Calculated properties

Compound & Symmetry & Case & measured & Method & Remark & Valence band maximum below the vacuum level [eV] \\
\hline
HfSmF$_7$(001) & P2$_1$, monoclinic & - & - & r2SCAN+rVV10 & 4f levels left out & 10.51 \\
F(100) & Cmce, orthorhombic & - & - & r2SCAN+rVV10 & - & 9.82 \\
Hf$_3$Ba$_4$O$_{10}$(001) & I4/mmm, tetragonal & - & - & DFT-r2SCAN & - & 4.00 \\
GaS(0001) & R$\bar{3}$m, rhombohedral & - & GaS (P63/mmc): ionisation energy = 6.5 eV & r2SCAN+rVV10 & - & 6.13 \\
BiAlB$_2$O$_6$(10$\bar{1}$4) & R$\bar{3}$, rhombohedral & - & - & DFT-r2SCAN & - & 6.74 \\
Ga$_2$CuAsS$_2$(001) & I$\bar{4}$m2, tetragonal & - & - & r2SCAN+rVV10 & - & 5.05 \\
cubic SnTe(100) & - & - & - & r2SCAN+rVV10 & - & 4.15 \\
SrBi2O6 & P-31m & (0001) surface & - & r2SCAN+rVV10 & - & 5.61 \\